Computed values

compound	symmetry	functional	result
Hf2ReAl	P4/mmm, #123	r2SCAN	total magnetic moment per atom 0.00 Bohr magnetons per atom
monolayer MoTe2 on ZrSiTe	-	r2SCAN+rVV10	unrelaxed W_sep 0.292 J/m^2; vertical distance between the monolayer and the surface 3.74 Å; contact work function 4.91 eV; change in E_vac after adding the 2D layer -0.0386 eV
Fm-3m Al(100) on I41/amd HfSiO4(101), fit 3	-	r2SCAN+rVV10	smallest cross-interface atomic separation 1.79 Å; interface dipole barrier 1.37 eV
Fm-3m CaF2(110) on I41/a BaMoO4(001)	-	r2SCAN+rVV10	separation work 0.582 J/m^2; smallest cross-interface atomic separation 2.46 Å; interface dipole barrier -0.787 eV